Calculated properties

Compound & Symmetry & Case & Method & Remark & Result & lab value \\
\hline
Fe3NiB2 & Fmm2 & +2.25% shear strain between [001] and [100] & DFT-LDA & - & net moment 1.05 μB/atom & - \\
ZrGe2Si3N8 & C2 & - & SevenNet-0 (machine-learned potential) & without LO-TO splitting & top optical phonon 915 cm-1 & - \\
CuZnMg & Imma & [100] axis strained by +3.6%, remaining dimensions unchanged & DFT-LDA & - & mean distance to the nearest neighbour 2.599 Å; shortest distance from Mg to its first shell of neighbours 2.840 Å; longest distance from Mg to its first shell of neighbours 3.065 Å & - \\
Mn3ZnO7 & R-3 & (0001) plane strained biaxially by -2% & DFT (PBEsol) & doubtful & hole mass (harmonic mean over directions) 5.137 m_e & - \\
CaCoP & I41md & - & DFT (PBE) & - & net moment 0.10 μB/atom & - \\
Ru4Nb3Ti & Cmmm & - & DFT (PBE) & - & volume 15.6 Å³/atom & - \\
TiSi3O8 & C2 & at 9 GPa & DFT (PBEsol) & doubtful & mean electron mass 5.05 m_e & - \\
PtZr3 & P6_3/mmc & - & DFT-LDA & - & volume 19.1 Å³/atom & - \\
Co2B & I4/mcm & +3% biaxial strain in the (001) plane & DFT-LDA & - & calculated band gap 0.00 eV & unstrained Co2B (I4/mcm): band gap = 0 eV (a metal, no gap) \\
TaTiO4 & P-42_1m & (001) plane strained biaxially by -2.25% & SCAN & - & largest spin moment on one atom 0.837 μB & - \\
Cd2ZnSe3 & I-4m2 & - & PET-MAD-S 1.6 (machine-learned potential) & - & elastic constant C44 26.92 GPa; Poisson's ratio (Hill average) 0.331; longitudinal speed of sound in a polycrystal 3.778 km/s; transverse speed of sound in a polycrystal 1.898 km/s; elastic Debye temperature 212.1 K & - \\
As2Se3 & C2/m & +2% uniaxial strain along [001] & HSE06@PBE & - & calculated smallest direct gap 1.137 eV & unstrained As2Se3 (phase not stated): smallest direct gap = 2.0 eV (single crystal, 300 K, optical absorption) \\